According to optB88-vdW, WNb [Pm-3m] (remark: doubtful) has an average electron speed at the Fermi level of 8.601 10⁵ m/s.
According to GGA-PBEsol, TaNbC [#156] has a unit-cell edge length a of 3.103 Å, a lattice parameter c of 4.937 Å, a ρ_calc of 11.54 g cm⁻³ and a mean nearest-neighbour (NN) spacing of 2.178 Å.